DFT results

Calculations on an O atom (in C13H17HfO4; bonded to 2 O) of the adsorbed product of the step O-Hf(MeCp)2(OMe)* + O3 → O-Hf(MeCp)(OMe)(MeCpO3)* (earlier: Hf(MeCp)2Me(OMe) binds at O-H and loses Me as CH4) on silanol-terminated SiO$_{2}$ (α-cristobalite, (101) face) with 4.9 single ≡Si–OH sites per nm² (at a coverage of 0.61/nm²) with r²SCAN ΔSCF on r²SCAN+rVV10 geometries (remark: its lab check passed, but had no case like this; the product may have lower forms) yield an initial-state part of the O 1s shift (relative to the substrate's own line) of 2.93 eV. With PBEsol ΔSCF on HSE06 geometries, we obtain for an O atom (bonded to 2 Si at 1.61 to 1.62 Å with an angle of 159°; 3.5 Å from the defect's centre; 0.2 Å into the Si from the interface) at a Si dangling bond (backed by three O) (charge 0; spin moment 1 μB; 2.6 Å into the amorphous SiO2 from the interface) in a stack of Si(001)–SiO$_{2}$ interface model 2 (remark: atoms' shifts narrowly missed their lab check; one small model of the interface; includes this model's interface dipole) an initial-state part of the O 1s shift (relative to the mean line inside the amorphous SiO2 without the defect) of -0.08 eV and a final-state (screening) part of the O 1s shift (relative to the mean line inside the amorphous SiO2 without the defect) of -1.04 eV. Calculations on a surface O atom (bonded to O and 3 Hf; 2.2 Å below the adsorbate-free surface's top heavy atom; one of 2 alike) beside reacted ClF3 (split into ClF2 (on Hf) and F (on Hf)) on hydroxylated monoclinic HfO$_{2}$ ($\bar{1}$11) facet with 2.3 terminal OH and 2.3 μ-OH groups per nm² (at a coverage of 0.76/nm²) with r²SCAN ΔSCF on r²SCAN+rVV10 geometries (remark: its lab check passed, but had no case like this; other products may be lower) yield an initial-state part of the O 1s shift (relative to the substrate's own line) of 2.19 eV. Calculations on an O atom (in ClMoO2; bonded to Mo, and to In of the surface; one of 2 alike) of the adsorbed product of the step O-H* + MoO2Cl2 → O-MoO2Cl* + HCl on hydroxylated cubic bixbyite In$_{2}$O$_{3}$(111) (3.4 bridging OH/nm²) (at a coverage of 0.56/nm²) with r²SCAN ΔSCF on r²SCAN+rVV10 geometries (remark: its lab check passed, but had no case like this; the product may have lower forms) yield an initial-state part of the O 1s shift (relative to the substrate's own line) of 1.85 eV.